ordered In0.5Al0.5N (P3m1), neutral N self-interstitial, under +1.5% of biaxial strain in the (0001) plane (on the ordered crystal's own axes), 36-atom cell, from the pure elements / SevenNet-0 (machine-learned potential) / E_f 1.4 eV
Nb2W2S5Se3 (P3m1), P-on-S substitution (site 1 of 5), 1 in 15 / PBE+D3(BJ) / cell parameter a 3.271 Å / c 24.52 Å / mean distance between the dopant and its 3 nearest neighbours 2.437 Å / ΔV_atom/V_atom -0.074 %